Crystal, Space group, Functional, Result
La4Ni8AgHgSb6, I-42m, PBEsol, atomic volume 19.4 A^3/atom
VRuFeIn, F-43m, HSE06, bulk modulus K 220 GPa